DFT results

Compound  Case  Functional  Remark  Segregation energy from its most stable site in bulk CoSi2 (negative if bound) [eV]
interstitial carbon impurity at the 61.9° asymmetrical (1 -5 5)/(-7 -1 1) boundary (Σ = 17) in CoSi₂ (fluorite structure)  107 sites prescreened with a machine-learned potential, this one at rank 35 from the most stable, 0.99 solute atoms per square nanometre  DFT (PBEsol)  not checked against measurements; it moved off that site as it relaxed; may depend on the cell's size  -0.38